Simulation summary

[DFT (r2SCAN)] monoclinic CaAgAu (space group C2/m, No. 12): EFG tensor eigenvalue Vzz for Au = 17.6 ×10²¹ V/m², EFG asymmetry parameter η at the Au site = 0.64, Au quadrupolar coupling magnitude = 233 MHz, highest-frequency Au NQR line = 124 MHz
[DFT (r2SCAN)] V2IrN (space group R3m): EFG tensor eigenvalue Vzz for Ir = -14.1 ×10²¹ V/m², EFG asymmetry parameter η at the Ir site = 0.00, Ir quadrupolar coupling magnitude = 278 MHz, highest-frequency Ir NQR line = 139 MHz
[r2SCAN+rVV10] monoclinic Ba4RhAu (space group C2/c, No. 15): EFG tensor eigenvalue Vzz for Rh = 1.34 ×10²¹ V/m², EFG asymmetry parameter η at the Rh site = 0.62, EFG tensor eigenvalue Vzz for Au = 7.54 ×10²¹ V/m², EFG asymmetry parameter η at the Au site = 0.38, Au quadrupolar coupling magnitude = 99.8 MHz, highest-frequency Au NQR line = 51.1 MHz
[DFT (r2SCAN)] tetragonal EuPtAl2Ge (space group I4mm, No. 107): EFG tensor eigenvalue Vzz for Pt = -9.13 ×10²¹ V/m², EFG asymmetry parameter η at the Pt site = 0.03
[DFT (r2SCAN)] MgIrPtB (space group Amm2): EFG tensor eigenvalue Vzz for Ir = 14.5 ×10²¹ V/m², EFG asymmetry parameter η at the Ir site = 0.66
[DFT (r2SCAN)] Pt2CuB (space group Cmcm): EFG tensor eigenvalue Vzz for Pt = -10.9 ×10²¹ V/m², EFG asymmetry parameter η at the Pt site = 0.94
[DFT (r2SCAN)] orthorhombic SrMg4Ir (space group Pmma, No. 51): EFG tensor eigenvalue Vzz for Ir = -9.10 ×10²¹ V/m², EFG asymmetry parameter η at the Ir site = 0.35
[DFT (r2SCAN)] VMoNiIr (space group Pmmm): EFG tensor eigenvalue Vzz for Ir = -6.61 ×10²¹ V/m², EFG asymmetry parameter η at the Ir site = 1, Ir quadrupolar coupling magnitude = 130 MHz, highest-frequency Ir NQR line = 75.3 MHz